Simulation summary

Compound	Symmetry	System	Method	E_vac − EF [eV]
HfNiAl intermetallic	P-62m, hexagonal	(10-10)-oriented surface, Hf-terminated, with Ni beneath	r2SCAN	3.9
chromium titanium sulfide CrTi2S6	C2/m, monoclinic	(10-1)-oriented surface, S-terminated, with S, Ti and S beneath	r2SCAN+rVV10	5.8